DFT results

r2SCAN gives Cl6 S1 Tl2 (space group Fm-3m, #225) a ΔHf of -0.69 eV per atom. PBEsol gives Ag5 Hf1 (space group P4/mmm, #123) a ΔHf of 0.01 eV per atom. SevenNet-0 (machine-learned potential) gives Cu2 Nb3 (space group I4/mmm, #139) (remark: doubtful: it relaxed to a cell whose proportions differ from the given one's by over 8%) a ΔHf of 0.06 eV per atom. r2SCAN predicts that Li2Ba2PAs (space group P-6m2) has a ΔHf of -1.15 eV per atom. PET-OMAD-S (machine-learned potential) gives Au1 H5 K2 (space group I4mm, #107) a ΔHf of -0.20 eV per atom. r2SCAN-L gives Cr7 Mo1 (space group I4/mmm, #139) a ΔHf of 0.12 eV per atom. r2SCAN+rVV10 predicts that Hf6 Se3 Te1 (space group Amm2, #38) (remark: doubtful: it includes the strain energy of another functional's geometry) has a ΔHf of -0.98 eV per atom. PBEsol predicts that Ra3 Se4 Sr1 (space group Cmmm, #65) has a ΔHf of -1.93 eV per atom. PBEsol gives C1 Ge1 Si6 Sn4 (space group P1, #1) a ΔHf of 0.24 eV per atom. LDA predicts that Ag1 Al1 S4 Zn2 (space group I-42m, #121) has a ΔHf of -0.86 eV per atom. r2SCAN-L predicts that F6 Rb1 Rh1 Sr1 (space group P312, #149) has a ΔHf of -2.71 eV per atom. TM predicts that N2 Ta1 Zn1 (space group I4_1/amd, #141) has a ΔHf of -0.54 eV per atom. PBEsol gives SrNiBr6 (space group R-3m) a ΔHf of -1.05 eV per atom. LDA gives Cs2TiBr4Cl2 (space group I4/mmm) (remark: doubtful: it includes the strain energy of another functional's geometry) a ΔHf of -1.91 eV per atom. HSE06 gives As1 O4 V1 (space group I4_1/amd, #141) (remark: doubtful: it includes the strain energy of another functional's geometry) a ΔHf of -1.62 eV per atom. optB88-vdW gives Ca1 In2 Se4 (space group I422, #97) a ΔHf of -0.95 eV per atom. r2SCAN predicts that Mo1 Ni2 (space group Fd-3m, #227) has a ΔHf of 0.02 eV per atom. RPA@r2SCAN gives TiNb2Mn (space group Immm) a ΔHf of -0.06 eV per atom. r2SCAN+SOC gives In3 Ir2 Mg3 Pd1 (space group P-62m, #189) a ΔHf of -0.35 eV per atom. RPA@r2SCAN gives Ta3W2 (space group R-3m) a ΔHf of -0.07 eV per atom. AM05 predicts that Au1 Cu2 In2 Pd1 Zr2 (space group P-4m2, #115) has a ΔHf of -0.45 eV per atom. HSE06 gives Al5 La1 Y4 (space group P4/mmm, #123) a ΔHf of -0.48 eV per atom. SevenNet-0 (machine-learned potential) gives As1 La3 P1 Se1 (space group C2/c, #15) a ΔHf of -1.78 eV per atom. HSE06 predicts that BaRh6Si4 (space group P-6m2) has a ΔHf of -0.99 eV per atom. r2SCAN+rVV10 gives As3 Ga4 In1 P2 (space group R3m, #160) (remark: doubtful: it includes the strain energy of another functional's geometry) a ΔHf of -0.42 eV per atom. vdW-DF-cx gives RuCuSn (space group P4/nmm) (remark: doubtful: it includes the strain energy of another functional's geometry) a ΔHf of 0.15 eV per atom. LDA gives Cd1 Hg3 Se3 Te1 (space group R3m, #160) a ΔHf of -0.23 eV per atom. PET-MAD-S 1.6 (machine-learned potential) predicts that MgTiRuIr (space group F-43m) has a ΔHf of -0.69 eV per atom. r2SCAN predicts that Cu2 Ge1 Mg1 Se3 Te1 (space group Cm, #8) has a ΔHf of -0.51 eV per atom. PBEsol gives Al1 Ba1 F1 Si1 (space group P4/nmm, #129) a ΔHf of -1.67 eV per atom. LDA gives Mg1 O1 Y3 (space group Pm-3m, #221) a ΔHf of -1.42 eV per atom. MS2 predicts that Pb2SnI6 (space group C2/m) (remark: doubtful: it includes the strain energy of another functional's geometry) has a ΔHf of -0.68 eV per atom.